* atomic Br adsorbed on W(110): rev-vdW-DF2 shortest adsorbate-to-substrate Br–W bond distance 2.64 angstrom